Relaxed structures from a DFT study of HfCp2NCl adsorbed on Hf/N-terminated HfN(100)

They can include metastable forms and reference structures, such as a clean host or a free molecule. Learned potentials proposed many of the starting structures, and made any amorphous part.

A slab (C10ClH10Hf61N61), relaxed in rev-vdW-DF2 with the first 60 atoms held:
143
Lattice="13.205 0 0 -6.2141 11.6514 0 0 0 27.5" pbc="T T F"
N 0.01 0 6
Hf 8.166 0.388 6
N 3.117 0.777 6
Hf 11.273 1.165 6
N 6.224 1.554 6
Hf 1.175 1.942 6
N 9.331 2.33 6
Hf 4.282 2.719 6
N -0.767 3.107 6
Hf 7.389 3.495 6
N 2.34 3.884 6
Hf 10.496 4.272 6
N 5.447 4.661 6
Hf 0.398 5.049 6
N 8.554 5.437 6
Hf 3.505 5.826 6
N -1.544 6.214 6
Hf 6.613 6.603 6
N 1.563 6.991 6
Hf -3.485 7.379 6
N 4.671 7.768 6
Hf -0.378 8.156 6
N 7.778 8.544 6
Hf 2.729 8.933 6
N -2.32 9.321 6
Hf 5.836 9.71 6
N 0.787 10.098 6
Hf -4.262 10.486 6
N 3.894 10.875 6
Hf -1.155 11.263 6
Hf 0.01 0 8.265
N 8.166 0.388 8.265
Hf 3.117 0.777 8.265
N 11.273 1.165 8.265
Hf 6.224 1.554 8.265
N 1.175 1.942 8.265
Hf 9.331 2.33 8.265
N 4.282 2.719 8.265
Hf -0.767 3.107 8.265
N 7.389 3.495 8.265
Hf 2.34 3.884 8.265
N 10.496 4.272 8.265
Hf 5.447 4.661 8.265
N 0.398 5.049 8.265
Hf 8.554 5.437 8.265
N 3.505 5.826 8.265
Hf -1.544 6.214 8.265
N 6.613 6.603 8.265
Hf 1.563 6.991 8.265
N -3.485 7.379 8.265
Hf 4.671 7.768 8.265
N -0.378 8.156 8.265
Hf 7.778 8.544 8.265
N 2.729 8.933 8.265
Hf -2.32 9.321 8.265
N 5.836 9.71 8.265
Hf 0.787 10.098 8.265
N -4.262 10.486 8.265
Hf 3.894 10.875 8.265
N -1.155 11.263 8.265
Hf 8.166 0.39 10.533
Hf 11.273 1.166 10.531
Hf 1.176 1.94 10.53
Hf 4.284 2.717 10.533
Hf 7.394 3.492 10.531
Hf 10.496 4.27 10.53
Hf 0.416 5.08 10.523
Hf 3.484 5.856 10.527
Hf 6.603 6.61 10.528
Hf -3.486 7.379 10.531
Hf -0.35 8.138 10.519
Hf 2.722 8.895 10.528
Hf 5.83 9.697 10.53
Hf -4.264 10.49 10.53
Hf -1.158 11.267 10.532
N 3.115 0.778 10.561
N 6.226 1.554 10.561
N 9.334 2.328 10.559
N -0.757 3.12 10.576
N 2.343 3.894 10.578
N 5.44 4.668 10.579
N 8.55 5.439 10.566
N -1.539 6.216 10.578
N 1.564 6.992 10.58
N 4.668 7.766 10.589
N 7.776 8.546 10.565
N -2.311 9.316 10.577
N 0.79 10.09 10.579
N 3.887 10.861 10.58
N -6.21 11.647 10.563
Hf 0.017 0.003 12.714
Hf 3.12 0.777 12.717
Hf 6.223 1.554 12.718
Hf 9.328 2.332 12.716
Hf -0.775 3.095 12.717
Hf 2.345 3.873 12.714
Hf 5.46 4.653 12.714
Hf 8.557 5.436 12.715
Hf -1.556 6.212 12.718
Hf 7.783 8.544 12.715
Hf -2.331 9.328 12.716
Hf 0.781 10.109 12.715
Hf 3.9 10.887 12.718
N 0.391 5.037 12.789
N 3.513 5.814 12.791
N 6.619 6.595 12.825
Hf 4.684 7.768 12.818
N -0.395 8.165 12.79
N 2.73 8.945 12.789
N 5.837 9.717 12.824
N 8.168 0.381 12.865
N 11.274 1.164 12.86
N 1.174 1.949 12.862
N 4.283 2.726 12.866
N 7.391 3.496 12.864
N 10.503 4.272 12.863
N -3.481 7.381 12.863
N -4.263 10.488 12.863
N -1.156 11.258 12.864
Hf 1.546 6.99 13.185
N 1.5 6.987 15.114
Cl 4.837 7.776 15.461
H 4.2 4.58 15.69
H 2.014 10.167 15.68
H 1.534 4.312 16.022
C 3.632 4.849 16.58
Hf 2.625 7.198 16.66
C 2.025 9.674 16.651
C 2.242 4.689 16.756
H -0.04 8.836 16.818
C 0.947 8.979 17.25
H 4.13 10.009 17.338
C 3.145 9.589 17.523
C 4.168 5.435 17.768
H 5.212 5.691 17.935
C 1.9 5.219 18.029
H 0.902 5.242 18.461
C 1.408 8.442 18.482
C 3.105 5.639 18.667
C 2.764 8.841 18.659
H 0.814 7.865 19.187
H 3.403 8.591 19.501
H 3.179 6.078 19.658

A slab (C10ClH10Hf61N61), relaxed in rev-vdW-DF2 with the first 60 atoms held:
143
Lattice="13.205 0 0 -6.2141 11.6514 0 0 0 27.5" pbc="T T F"
N 0.01 0 6
Hf 8.166 0.388 6
N 3.117 0.777 6
Hf 11.273 1.165 6
N 6.224 1.554 6
Hf 1.175 1.942 6
N 9.331 2.33 6
Hf 4.282 2.719 6
N -0.767 3.107 6
Hf 7.389 3.495 6
N 2.34 3.884 6
Hf 10.496 4.272 6
N 5.447 4.661 6
Hf 0.398 5.049 6
N 8.554 5.437 6
Hf 3.505 5.826 6
N -1.544 6.214 6
Hf 6.613 6.603 6
N 1.563 6.991 6
Hf -3.485 7.379 6
N 4.671 7.768 6
Hf -0.378 8.156 6
N 7.778 8.544 6
Hf 2.729 8.933 6
N -2.32 9.321 6
Hf 5.836 9.71 6
N 0.787 10.098 6
Hf -4.262 10.486 6
N 3.894 10.875 6
Hf -1.155 11.263 6
Hf 0.01 0 8.265
N 8.166 0.388 8.265
Hf 3.117 0.777 8.265
N 11.273 1.165 8.265
Hf 6.224 1.554 8.265
N 1.175 1.942 8.265
Hf 9.331 2.33 8.265
N 4.282 2.719 8.265
Hf -0.767 3.107 8.265
N 7.389 3.495 8.265
Hf 2.34 3.884 8.265
N 10.496 4.272 8.265
Hf 5.447 4.661 8.265
N 0.398 5.049 8.265
Hf 8.554 5.437 8.265
N 3.505 5.826 8.265
Hf -1.544 6.214 8.265
N 6.613 6.603 8.265
Hf 1.563 6.991 8.265
N -3.485 7.379 8.265
Hf 4.671 7.768 8.265
N -0.378 8.156 8.265
Hf 7.778 8.544 8.265
N 2.729 8.933 8.265
Hf -2.32 9.321 8.265
N 5.836 9.71 8.265
Hf 0.787 10.098 8.265
N -4.262 10.486 8.265
Hf 3.894 10.875 8.265
N -1.155 11.263 8.265
Hf 8.17 0.388 10.532
Hf 11.271 1.166 10.533
Hf 1.212 1.937 10.527
Hf 4.252 2.695 10.528
Hf 7.39 3.496 10.533
Hf 10.491 4.274 10.531
Hf 0.409 5.044 10.528
Hf 3.497 5.815 10.53
Hf 6.613 6.602 10.531
Hf -3.487 7.378 10.53
Hf -0.378 8.155 10.531
Hf 2.733 8.932 10.53
Hf 5.834 9.71 10.53
Hf -4.243 10.517 10.523
Hf -1.184 11.279 10.519
N 0.018 0.007 10.578
N 3.117 0.777 10.58
N 6.216 1.552 10.579
N 9.331 2.332 10.561
N -0.757 3.103 10.58
N 2.34 3.88 10.589
N 5.438 4.648 10.58
N 8.551 5.439 10.559
N -1.54 6.211 10.566
N 1.565 6.99 10.565
N 4.669 7.76 10.563
N 7.784 8.559 10.576
N -2.321 9.325 10.577
N 0.778 10.104 10.577
N 3.896 10.873 10.561
Hf 13.203 -0.001 12.715
Hf 6.236 1.553 12.714
Hf 9.332 2.329 12.718
Hf -0.78 3.115 12.714
Hf 5.455 4.672 12.718
Hf 8.557 5.435 12.716
Hf -1.546 6.215 12.715
Hf 1.561 6.995 12.715
Hf 4.67 7.775 12.714
Hf 7.771 8.531 12.717
Hf -2.316 9.309 12.718
Hf 0.798 10.092 12.716
Hf 3.892 10.877 12.717
N 1.161 1.942 12.791
N 4.293 2.726 12.789
Hf 2.334 3.895 12.818
N 0.388 5.051 12.824
N 3.511 5.83 12.826
N -4.27 10.474 12.789
N -1.139 11.252 12.789
N 8.161 0.385 12.864
N 11.279 1.169 12.866
N 7.382 3.493 12.864
N 10.496 4.274 12.864
N 6.611 6.603 12.86
N -3.489 7.385 12.863
N -0.378 8.16 12.863
N 2.731 8.932 12.863
N 5.843 9.711 12.862
Hf 3.125 0.76 13.183
N 3.153 0.716 15.112
Cl 2.245 4.022 15.462
H 5.709 2.681 15.624
H -0.236 1.88 15.72
H -5.376 11.084 16.092
C 0.285 1.535 16.613
C 5.287 2.465 16.605
Hf 2.825 1.809 16.66
C 0.829 0.248 16.81
H 5.54 0.252 16.791
C 5.201 1.192 17.219
H 4.586 4.481 17.281
C 4.692 3.417 17.477
C 0.546 2.313 17.782
H 0.26 3.352 17.931
C 1.471 0.236 18.078
C 4.529 1.354 18.46
H -4.231 11.037 18.521
C 4.235 2.737 18.627
C 1.254 1.505 18.692
H 4.318 0.564 19.177
H 3.724 3.188 19.473
H 1.612 1.805 19.672

A slab (C10ClH10Hf61N61), relaxed in rev-vdW-DF2 with the first 60 atoms held:
143
Lattice="13.205 0 0 -6.2141 11.6514 0 0 0 27.5" pbc="T T F"
N 0.01 0 6
Hf 8.166 0.388 6
N 3.117 0.777 6
Hf 11.273 1.165 6
N 6.224 1.554 6
Hf 1.175 1.942 6
N 9.331 2.33 6
Hf 4.282 2.719 6
N -0.767 3.107 6
Hf 7.389 3.495 6
N 2.34 3.884 6
Hf 10.496 4.272 6
N 5.447 4.661 6
Hf 0.398 5.049 6
N 8.554 5.437 6
Hf 3.505 5.826 6
N -1.544 6.214 6
Hf 6.613 6.603 6
N 1.563 6.991 6
Hf -3.485 7.379 6
N 4.671 7.768 6
Hf -0.378 8.156 6
N 7.778 8.544 6
Hf 2.729 8.933 6
N -2.32 9.321 6
Hf 5.836 9.71 6
N 0.787 10.098 6
Hf -4.262 10.486 6
N 3.894 10.875 6
Hf -1.155 11.263 6
Hf 0.01 0 8.265
N 8.166 0.388 8.265
Hf 3.117 0.777 8.265
N 11.273 1.165 8.265
Hf 6.224 1.554 8.265
N 1.175 1.942 8.265
Hf 9.331 2.33 8.265
N 4.282 2.719 8.265
Hf -0.767 3.107 8.265
N 7.389 3.495 8.265
Hf 2.34 3.884 8.265
N 10.496 4.272 8.265
Hf 5.447 4.661 8.265
N 0.398 5.049 8.265
Hf 8.554 5.437 8.265
N 3.505 5.826 8.265
Hf -1.544 6.214 8.265
N 6.613 6.603 8.265
Hf 1.563 6.991 8.265
N -3.485 7.379 8.265
Hf 4.671 7.768 8.265
N -0.378 8.156 8.265
Hf 7.778 8.544 8.265
N 2.729 8.933 8.265
Hf -2.32 9.321 8.265
N 5.836 9.71 8.265
Hf 0.787 10.098 8.265
N -4.262 10.486 8.265
Hf 3.894 10.875 8.265
N -1.155 11.263 8.265
Hf 8.136 0.364 10.528
Hf 11.275 1.166 10.533
Hf 1.17 1.944 10.531
Hf 4.293 2.714 10.528
Hf 7.381 3.485 10.53
Hf 10.497 4.273 10.531
Hf 0.397 5.048 10.53
Hf 3.506 5.825 10.531
Hf 6.617 6.602 10.53
Hf -3.487 7.38 10.53
Hf -0.359 8.187 10.524
Hf 2.7 8.949 10.518
Hf 5.841 9.709 10.532
Hf -4.264 10.487 10.533
Hf -1.118 11.258 10.527
N 0.01 0.002 10.561
N 3.127 0.773 10.581
N 6.224 1.55 10.589
N 9.322 2.318 10.579
N -0.77 3.109 10.559
N 2.344 3.881 10.566
N 5.449 4.66 10.565
N 8.554 5.43 10.563
N -1.537 6.229 10.576
N 1.563 6.995 10.577
N 4.662 7.774 10.577
N 7.78 8.543 10.561
N -2.312 9.329 10.579
N 0.787 10.099 10.58
N 3.886 10.874 10.578
Hf 0.012 -0.001 12.718
Hf 3.105 0.785 12.715
Hf 9.339 2.342 12.716
Hf -0.764 3.105 12.716
Hf 2.338 3.885 12.715
Hf 5.445 4.665 12.715
Hf 8.554 5.445 12.714
Hf -1.549 6.201 12.717
Hf 1.568 6.979 12.718
Hf 4.682 7.762 12.716
Hf 7.777 8.547 12.717
Hf -2.331 9.321 12.716
Hf 3.907 10.875 12.713
N 8.177 0.396 12.787
Hf 6.218 1.565 12.818
N 4.273 2.721 12.824
N 7.396 3.5 12.825
N -0.385 8.145 12.791
N 2.745 8.922 12.788
N -1.168 11.263 12.794
N 11.266 1.163 12.864
N 1.175 1.944 12.864
N 10.495 4.273 12.86
N 0.395 5.055 12.863
N 3.506 5.83 12.863
N 6.615 6.602 12.863
N -3.478 7.382 12.862
N 5.832 9.706 12.864
N -4.256 10.49 12.866
Hf 0.798 10.083 13.187
N 0.849 10.05 15.116
H 9.627 0.38 15.537
Cl 6.128 1.697 15.46
H -2.526 11.209 15.826
H -1.427 8.77 16.163
C 9.23 0.182 16.533
C -1.976 10.868 16.701
Hf 0.56 11.157 16.662
H 3.294 9.627 16.762
C -1.417 9.585 16.882
H 8.528 2.207 17.18
C 2.955 10.573 17.176
C 8.649 1.148 17.397
C -1.679 11.65 17.859
H 4.249 1.036 18.016
C -0.732 9.579 18.126
C 2.315 10.758 18.431
C 8.228 0.491 18.574
H -0.198 8.733 18.554
C -0.935 10.847 18.745
H 2.127 9.983 19.17
H 7.734 0.959 19.422
H -0.545 11.152 19.712

A slab (C10ClH10Hf61N61), relaxed in rev-vdW-DF2 with the first 60 atoms held:
143
Lattice="13.205 0 0 -6.2141 11.6514 0 0 0 27.5" pbc="T T F"
N 0.01 0 6
Hf 8.166 0.388 6
N 3.117 0.777 6
Hf 11.273 1.165 6
N 6.224 1.554 6
Hf 1.175 1.942 6
N 9.331 2.33 6
Hf 4.282 2.719 6
N -0.767 3.107 6
Hf 7.389 3.495 6
N 2.34 3.884 6
Hf 10.496 4.272 6
N 5.447 4.661 6
Hf 0.398 5.049 6
N 8.554 5.437 6
Hf 3.505 5.826 6
N -1.544 6.214 6
Hf 6.613 6.603 6
N 1.563 6.991 6
Hf -3.485 7.379 6
N 4.671 7.768 6
Hf -0.378 8.156 6
N 7.778 8.544 6
Hf 2.729 8.933 6
N -2.32 9.321 6
Hf 5.836 9.71 6
N 0.787 10.098 6
Hf -4.262 10.486 6
N 3.894 10.875 6
Hf -1.155 11.263 6
Hf 0.01 0 8.265
N 8.166 0.388 8.265
Hf 3.117 0.777 8.265
N 11.273 1.165 8.265
Hf 6.224 1.554 8.265
N 1.175 1.942 8.265
Hf 9.331 2.33 8.265
N 4.282 2.719 8.265
Hf -0.767 3.107 8.265
N 7.389 3.495 8.265
Hf 2.34 3.884 8.265
N 10.496 4.272 8.265
Hf 5.447 4.661 8.265
N 0.398 5.049 8.265
Hf 8.554 5.437 8.265
N 3.505 5.826 8.265
Hf -1.544 6.214 8.265
N 6.613 6.603 8.265
Hf 1.563 6.991 8.265
N -3.485 7.379 8.265
Hf 4.671 7.768 8.265
N -0.378 8.156 8.265
Hf 7.778 8.544 8.265
N 2.729 8.933 8.265
Hf -2.32 9.321 8.265
N 5.836 9.71 8.265
Hf 0.787 10.098 8.265
N -4.262 10.486 8.265
Hf 3.894 10.875 8.265
N -1.155 11.263 8.265
Hf 8.158 0.377 10.525
Hf 11.285 1.163 10.517
Hf 1.173 1.947 10.527
Hf 4.289 2.729 10.538
Hf 7.404 3.517 10.542
Hf 10.499 4.291 10.5
Hf 0.371 5.045 10.546
Hf 3.508 5.826 10.536
Hf 6.633 6.594 10.542
Hf -3.48 7.355 10.507
Hf -0.393 8.138 10.538
Hf 2.723 8.922 10.535
Hf 5.827 9.708 10.522
Hf -4.266 10.502 10.521
Hf -1.148 11.275 10.527
N 0.008 0.002 10.562
N 3.121 0.787 10.561
N 6.237 1.567 10.566
N 9.336 2.326 10.567
N -0.767 3.102 10.583
N 2.331 3.888 10.575
N 5.455 4.668 10.58
N -1.555 6.21 10.647
N 1.554 6.979 10.576
N 4.678 7.763 10.569
N 7.781 8.55 10.57
N -2.325 9.324 10.569
N 0.775 10.085 10.565
N 3.889 10.874 10.562
N 8.567 5.442 10.651
N 10.522 4.136 12.63
Hf 3.122 0.794 12.712
Hf 6.218 1.55 12.718
Hf 9.337 2.294 12.7
Hf 2.352 3.882 12.723
Hf 5.461 4.671 12.736
Hf 1.557 6.989 12.726
N -3.519 7.52 12.67
Hf 4.662 7.769 12.72
Hf 7.765 8.57 12.707
Hf -2.326 9.363 12.703
Hf 0.791 10.102 12.716
Hf 3.887 10.853 12.71
Hf -6.203 11.65 12.71
N 11.266 1.137 12.801
Hf -0.767 3.083 12.802
N -4.261 10.502 12.849
N 8.159 0.379 12.861
N 1.179 1.941 12.854
N 4.291 2.731 12.868
N 7.426 3.517 12.864
N 0.368 5.055 12.853
N 3.507 5.826 12.865
Hf -1.626 6.201 12.94
N 6.651 6.605 12.875
N -0.409 8.137 12.857
N 2.719 8.921 12.867
N 5.829 9.712 12.86
N -1.146 11.274 12.862
Hf 8.656 5.456 12.967
N 10.127 5.749 14.534
Cl -1.295 3.068 15.445
H 7.936 3.652 15.426
H -1.074 7.883 15.403
H 0.502 5.69 15.471
C -0.981 7.186 16.233
Hf -2.552 5.161 16.31
C -0.142 6.05 16.273
C 8.372 4 16.361
H 7.629 6.109 16.501
C 8.209 5.293 16.926
H 9.533 2.223 17.064
C 9.204 3.246 17.227
C -1.704 7.242 17.456
C -0.301 5.429 17.55
H -2.424 8.008 17.735
H 0.205 4.526 17.884
C 8.937 5.329 18.147
C 9.547 4.06 18.336
C -1.234 6.183 18.286
H 8.995 6.176 18.825
H 10.181 3.767 19.168
H -1.579 5.966 19.293
